First-principles data

RbMgH2F (P4/mmm) (+0.75% uniaxial strain along [110]) was studied in SOGGA11 (remark: without LO-TO splitting), where its highest Γ-point phonon frequency equals 809 1/cm.
Within r2SCAN, LiIrTe2 (P-3m1) (+6.75% shear strain between [11-20] and [1-100]) (remark: without LO-TO splitting) is found to have a highest Γ-point phonon frequency of 258 1/cm.
Within rVV10, Sn2TaSe4Te2 (C2/m) (-1% biaxial strain in the (001) plane) (remark: without LO-TO splitting) is found to have a highest Γ-point phonon frequency of 193 1/cm.
Within r2SCAN, rubidium dibromoiodide (RbIBr2) (P6_3/mmc) (on the lattice of KIBr2) (remark: without LO-TO splitting) is found to have a highest Γ-point phonon frequency of 215 1/cm.
Heusler NbRu2Al (-0.8% uniaxial strain along [001]) was studied in HSE06 (remark: without LO-TO splitting), where its highest Γ-point phonon frequency equals 319 1/cm.
aluminum monotelluride (AlTe) (Fm-3m) was studied in PET-OMAD-S (machine-learned potential) (remark: without LO-TO splitting), where its highest Γ-point phonon frequency equals 161 1/cm.
Within PBEsol, Ga2SiTe (I-42d) (+2% uniaxial strain along [001]) (remark: without LO-TO splitting) is found to have a highest Γ-point phonon frequency of 399 1/cm.
Within HISS, hafnium titanium oxide (Hf2Ti2O) (P-3m1) (on the lattice of Hf2Zr2O) (remark: without LO-TO splitting) is found to have a highest Γ-point phonon frequency of 364 1/cm.